Mg$_2$MnF$_6$ [P4$_2$/mnm]; r²SCAN+U; magnitude of the Mn quadrupole coupling constant: 21.5 MHz; highest NQR transition frequency for Mn: 6.44 MHz
Sr$_3$Y(BO$_3$)$_3$ (BOYS) [R-3]; r2SCAN meta-GGA; average QTAIM atomic volume of Sr: 16.7 Å^3; average QTAIM atomic volume of Y: 12.3 Å^3; average QTAIM atomic volume of B: 1.6 Å^3; average QTAIM atomic volume of O: 15.6 Å^3
Sr$_2$MnRh$_4$As$_3$ [P-4m2]; r2SCAN meta-GGA; bulk resistivity times mean free path along the axis where the product is largest: 96.9 ×10⁻¹⁶ Ω m²
Cs$_2$CoAuI$_6$ [Fmmm]; r²SCAN+U+rVV10; I 5p electron count per atom (filled states): 5.5; occupied I 5p band center relative to the valence band maximum: -2.02 eV